{"formula": "CaLa3Se8Y3", "sg": "R-3m", "xc": "r²SCAN+rVV10", "mean Bader charge on calcium atoms [e]": 1.45, "mean Bader charge on lanthanum atoms [e]": 1.60, "mean Bader charge on yttrium atoms [e]": 1.82, "mean Bader charge on selenium atoms [e]": -1.46}
{"formula": "beta-Al2Te3", "sg": "P21/c", "xc": "r²SCAN+rVV10", "mean Bader charge on aluminum atoms [e]": 1.98, "mean Bader charge on tellurium atoms [e]": -1.32}
{"formula": "Ni9CuAl2", "sg": "P4/mmm", "xc": "r2SCAN", "mean Bader charge on nickel atoms [e]": -0.46, "mean Bader charge on copper atoms [e]": 0.04, "mean Bader charge on aluminum atoms [e]": 2.06}
{"formula": "Ba2Ga3Pt4Sc", "sg": "P-4m2", "xc": "r2SCAN", "mean Bader charge on barium atoms [e]": 1.27, "mean Bader charge on scandium atoms [e]": 1.56, "mean Bader charge on platinum atoms [e]": -1.30, "mean Bader charge on gallium atoms [e]": 0.36}
{"formula": "GeSb2Se4", "sg": "R-3m", "xc": "r²SCAN+rVV10", "mean Bader charge on germanium atoms [e]": 0.72, "mean Bader charge on antimony atoms [e]": 0.97, "mean Bader charge on selenium atoms [e]": -0.67}
{"formula": "Sc2Pd2Zn3", "sg": "C2/m", "xc": "r2SCAN", "mean Bader charge on scandium atoms [e]": 1.58, "mean Bader charge on palladium atoms [e]": -1.32, "mean Bader charge on zinc atoms [e]": -0.18}
{"formula": "Cs3GaSe3", "sg": "C2/m", "xc": "r²SCAN+rVV10", "mean Bader charge on cesium atoms [e]": 0.78, "mean Bader charge on gallium atoms [e]": 1.05, "mean Bader charge on selenium atoms [e]": -1.13}
{"formula": "F3Mn2O", "sg": "Amm2", "xc": "r²SCAN+U", "mean Bader charge on manganese atoms [e]": 1.79, "mean Bader charge on oxygen atoms [e]": -1.18, "mean Bader charge on fluorine atoms [e]": -0.80}
{"formula": "Ba2Ga3Zn6", "sg": "P-62m", "xc": "r2SCAN", "mean Bader charge on barium atoms [e]": 1.21, "mean Bader charge on zinc atoms [e]": -0.14, "mean Bader charge on gallium atoms [e]": -0.53}
{"formula": "ScNb5C5", "sg": "C2/m", "xc": "r2SCAN", "mean Bader charge on scandium atoms [e]": 1.70, "mean Bader charge on niobium atoms [e]": 1.53, "mean Bader charge on carbon atoms [e]": -1.87}
{"formula": "Ir2NiV", "sg": "R-3m", "xc": "r2SCAN", "mean Bader charge on vanadium atoms [e]": 1.35, "mean Bader charge on nickel atoms [e]": -0.05, "mean Bader charge on iridium atoms [e]": -0.65}
{"formula": "Pd6VW", "sg": "P-6m2", "xc": "r2SCAN", "mean Bader charge on vanadium atoms [e]": 1.29, "mean Bader charge on tungsten atoms [e]": 1.10, "mean Bader charge on palladium atoms [e]": -0.40}